Simulation summary

When Y2NiAs2 in P63/mmc is calculated with DFT (r2SCAN), the absorption of a small sphere in water (400 to 700 nm) is 14 μm²/μm³ and the absorption of a small sphere in water (700 to 1350 nm) is 5.3 μm²/μm³.
We ran r²SCAN+rVV10 on Sn2TaS2 in P63/mmc and found that its absorption of a small sphere in water (400 to 700 nm) is 17 μm²/μm³ and its absorption of a small sphere in water (700 to 1350 nm) is 3.4 μm²/μm³.
When Ag2Zn5Ga5 in C2/m is calculated with DFT (r2SCAN), the absorption of a small sphere in water (400 to 700 nm) is 6.2 μm²/μm³ and the absorption of a small sphere in water (700 to 1350 nm) is 1.7 μm²/μm³.
We ran DFT (r2SCAN) on Au2InSn2 in P21/m and found that its absorption of a small sphere in water (400 to 700 nm) is 8.8 μm²/μm³ and its absorption of a small sphere in water (700 to 1350 nm) is 2.1 μm²/μm³.
We ran DFT (r2SCAN) on Y2Zn3Al in Imm2 and found that its absorption of a small sphere in water (400 to 700 nm) is 28 μm²/μm³ and its absorption of a small sphere in water (700 to 1350 nm) is 5.6 μm²/μm³.
When AgAuTeS3 in P21/m is calculated with DFT (r2SCAN), the absorption of a small sphere in water (400 to 700 nm) is 9.4 μm²/μm³ and the absorption of a small sphere in water (700 to 1350 nm) is 2.5 μm²/μm³.
When LaNi2SnSb in P4/nmm is calculated with DFT (r2SCAN), the absorption of a small sphere in water (400 to 700 nm) is 17 μm²/μm³ and the absorption of a small sphere in water (700 to 1350 nm) is 9.0 μm²/μm³.
When SrNi2Ir in R-3m is calculated with DFT (r2SCAN), the absorption of a small sphere in water (400 to 700 nm) is 12 μm²/μm³ and the absorption of a small sphere in water (700 to 1350 nm) is 3.1 μm²/μm³.
We ran DFT (r2SCAN) on Y2C in Fd-3m and found that its absorption of a small sphere in water (400 to 700 nm) is 19 μm²/μm³ and its absorption of a small sphere in water (700 to 1350 nm) is 7.9 μm²/μm³.
We ran DFT (r2SCAN) on Sr3In2Ge2 in Immm and found that its absorption of a small sphere in water (400 to 700 nm) is 12 μm²/μm³ and its absorption of a small sphere in water (700 to 1350 nm) is 5.3 μm²/μm³.
We ran DFT (r2SCAN) on InGa14Al in Amm2 and found that its absorption of a small sphere in water (400 to 700 nm) is 1.8 μm²/μm³ and its absorption of a small sphere in water (700 to 1350 nm) is 0.62 μm²/μm³.
When Ti2AuIn in P4/mmm is calculated with DFT (r2SCAN), the absorption of a small sphere in water (400 to 700 nm) is 18 μm²/μm³ and the absorption of a small sphere in water (700 to 1350 nm) is 7.1 μm²/μm³.
We ran DFT (r2SCAN) on Zr6PdBi2 in P-62m and found that its absorption of a small sphere in water (400 to 700 nm) is 16 μm²/μm³ and its absorption of a small sphere in water (700 to 1350 nm) is 4.4 μm²/μm³.
We ran DFT (r2SCAN) on CuZnGa in Pnma and found that its absorption of a small sphere in water (400 to 700 nm) is 12 μm²/μm³ and its absorption of a small sphere in water (700 to 1350 nm) is 3.1 μm²/μm³.
We ran r²SCAN+rVV10 on BiAuTe in P3m1 and found that its absorption of a small sphere in water (400 to 700 nm) is 8.1 μm²/μm³ and its absorption of a small sphere in water (700 to 1350 nm) is 1.7 μm²/μm³.
When LaIrSi in P21/c is calculated with DFT (r2SCAN), the absorption of a small sphere in water (400 to 700 nm) is 12 μm²/μm³ and the absorption of a small sphere in water (700 to 1350 nm) is 5.3 μm²/μm³.
We ran DFT (r2SCAN) on Sc3PtAl3Ge2 in P-62m and found that its absorption of a small sphere in water (400 to 700 nm) is 12 μm²/μm³ and its absorption of a small sphere in water (700 to 1350 nm) is 4.2 μm²/μm³.
When La8AgIn2 in Immm is calculated with DFT (r2SCAN), the absorption of a small sphere in water (400 to 700 nm) is 17 μm²/μm³ and the absorption of a small sphere in water (700 to 1350 nm) is 4.3 μm²/μm³.
When CaIr2Al4 in Pnma is calculated with DFT (r2SCAN), the absorption of a small sphere in water (400 to 700 nm) is 21 μm²/μm³ and the absorption of a small sphere in water (700 to 1350 nm) is 4.1 μm²/μm³.
When Sc4As2TeSe in P2/m is calculated with DFT (r2SCAN), the absorption of a small sphere in water (400 to 700 nm) is 12 μm²/μm³ and the absorption of a small sphere in water (700 to 1350 nm) is 13 μm²/μm³.
When CaPd15Bi4 in P4/mmm is calculated with DFT (r2SCAN), the absorption of a small sphere in water (400 to 700 nm) is 13 μm²/μm³ and the absorption of a small sphere in water (700 to 1350 nm) is 4.0 μm²/μm³.
We ran DFT (r2SCAN) on CrRh5Pt2 in I4/mmm and found that its absorption of a small sphere in water (400 to 700 nm) is 7.8 μm²/μm³ and its absorption of a small sphere in water (700 to 1350 nm) is 2.0 μm²/μm³.
When Mg2Zn in P-62m is calculated with DFT (r2SCAN), the absorption of a small sphere in water (400 to 700 nm) is 5.7 μm²/μm³ and the absorption of a small sphere in water (700 to 1350 nm) is 1.6 μm²/μm³.
We ran DFT (r2SCAN) on NbRh5 in Cmmm and found that its absorption of a small sphere in water (400 to 700 nm) is 7.5 μm²/μm³ and its absorption of a small sphere in water (700 to 1350 nm) is 2.5 μm²/μm³.